First-principles data

| Crystal | System | Functional | Defect formation energy [eV] |
|---|---|---|---|
| epsilon-iron monosilicide | neutral vacant Fe site, in the silicon-rich limit, using a cell of 32 atoms | PBE | 0.22 |